First-principles data

amorphous SiO2 film surface with an areal OH density of 4.1/nm², reaction O-[C5H15N2Si]* + Hf(NMe2)4 → O-Hf(NMe2)3* + [C5H15N2Si]NMe2 (Hf(NMe2)4 = tetrakis(dimethylamido)hafnium) at a full inhibitor layer of tris(dimethylamino)(methyl)silane (bound by SiMe(NMe2)3 + H* → SiC5H15N2* + C2H7N; 1.4 per nm²), less one molecule per cell,, A = 1.45 nm² per cell by ωB97M-V//r2SCAN+rVV10 (remark: not checked against measurements; one patch of a glass that a learned potential made; the slab has a lower form) => saddle-point energy relative to the isolated reactants 0.39 eV, activation energy from the adsorbed state 1.64 eV, ΔE_rxn (separated reactants → adsorbed products) -0.63 eV, reaction energy to the fully separated products, referenced to the separated reactants -0.18 eV